- MgIrSn4 (space group I4/mcm): r2SCAN Fermi-level density of states g(EF) in the presence of SOC 0.41 per eV per atom